Simulation summary

## CeRuAsO [P4/nmm], (100) surface, 4.1 Å film
DFT (r2SCAN) results
calculated band-gap energy: 0.0 eV

## AsIn<sub>3</sub>N<sub>2</sub> [P3m1, trigonal], C-for-N substitution (C<sub>N</sub>) (site 1 of 2), substitution level 1/8
hybrid DFT (HSE06) results
average DOS within approximately ±0.4 eV of the Fermi level: 0.089 states/eV per atom

## Co<sub>8</sub>Fe<sub>2</sub>MnNi [Cmm2, orthorhombic]
MACE-MPA-0 (machine-learned potential) results
atomic volume: 11 Å^3/atom

## TlY<sub>3</sub> [R-3m, rhombohedral], Sn-for-Tl substitution (Sn<sub>Tl</sub>), biaxial ε<sub>∥</sub> = +0.75% on (111), doping level 1/9
SOGGA results
average DOS within approximately ±0.4 eV of the Fermi level: 1.221 states/eV per atom

## CoGaMnNb [F-43m, cubic], neutral Mn vacancy (V<sub>Mn</sub>), 32-atom supercell
DFT (r2SCAN) results
remark: doubtful: the average over energy may be far from the value at the Fermi level itself, and can even change the other way
average DOS within approximately ±0.4 eV of the Fermi level: 0.464 states/eV per atom

## double perovskite CaF<sub>6</sub>He<sub>2</sub>Zr, (110) surface, t<sub>film</sub> = 6.0 Å
r2SCAN+D3(BJ)-ATM results
EA: 2.0 eV

## Ag<sub>3</sub>Al [R-3m, rhombohedral], (11-20) surface, t<sub>film</sub> = 7.2 Å
SG4 results
average DOS within approximately ±0.2 eV of the Fermi level: 0.270 states/eV per atom

## Au<sub>3</sub>Pd<sub>4</sub>Sn [I4/mmm, tetragonal], (100) surface, t<sub>film</sub> = 10.4 Å
hybrid DFT (HSE06) results
calculated band-gap energy: 0.0 eV

## Co<sub>4</sub>Cu<sub>2</sub>Nb<sub>5</sub>Ta [I4/mmm, tetragonal]
DFT (r2SCAN) results
average DOS within approximately ±0.4 eV of the Fermi level: 0.975 states/eV per atom
mixing enthalpy with respect to P4/mmm Ta<sub>3</sub>Co<sub>2</sub>Cu and P4/mmm Nb<sub>3</sub>Co<sub>2</sub>Cu: -4.329 meV atom⁻¹

## CrNbCN [P4/mmm]
hybrid DFT (HSE06) results
average DOS within approximately ±0.4 eV of the Fermi level: 0.279 states/eV per atom
largest local magnetic moment (spin contribution): 2.720 Bohr magnetons

## HfSe<sub>8</sub>Ta<sub>2</sub>Ti, freestanding sheet
DFT (r2SCAN) results
unit-cell parameter a: 3.582 Å
b-axis length: 12.45 Å
vertical distance between the top and bottom atoms: 3.239 Å

## Ti3C2Si [P63/mmc], Cr substituting for Ti (3-fold site), 1 in 24
DFT (r2SCAN) results
unit-cell parameter a: 3.059 Å
c-axis length: 17.60 Å
⟨d⟩ from the doped site to its 3 NNs: 1.999 Å
relative variation of the volume per atom: -1.002 %

## As<sub>2</sub>NaPb<sub>2</sub>Rb [P3m1, trigonal], Bi-for-Pb substitution (Bi<sub>Pb</sub>) (site 2 of 2), substitution level 1/8
PBEsol+SOC results
remark: doubtful: it includes the strain energy of another functional's geometry
substitution energy: 0.3 eV

## Ca<sub>3</sub>Ge<sub>2</sub>In<sub>3</sub>Rh, film with its surfaces parallel to the (10-10) planes, slab thickness of about 13 Å, indexed in the ordered cell, Ca atoms nearest the surface replaced with Sr
optPBE-vdW results
average DOS within approximately ±0.2 eV of the Fermi level: 0.649 states/eV per atom

## I<sub>5</sub>LiNa<sub>4</sub> [Immm, orthorhombic], neutral I vacancy (V<sub>I</sub>) (site 3 of 3), 50-atom supercell
DFT (r2SCAN) results
average nearest-neighbor outward relaxation at the defect site: -0.107 Å
greatest distance moved by any host atom: 0.160 Å

## Hg<sub>3</sub>Se<sub>2</sub>Te [P31m, trigonal]
M06 results
remark: doubtful: the k-mesh, or the interpolation on it, may be too coarse
calculated band-gap energy: 0.6 eV